{"formula": "LaY3As4", "sg": "Cmmm", "case": "neutral As interstitial, 48-atom cell", "xc": "DFT-r2SCAN", "density of states within about 0.4 eV of the Fermi energy [states/eV per atom]": 0.119}
{"formula": "Mn7Fe9", "sg": "Pm-3m", "case": "Zn substituting for Mn (site 3 of 3), 1 in 14", "xc": "DFT-r2SCAN", "density of states within about 0.4 eV of the Fermi energy [states/eV per atom]": 0.852, "spin polarisation in the vicinity of the Fermi level [%]": -9.36, "largest local spin magnetic moment μ_spin [μ_B]": 3.025}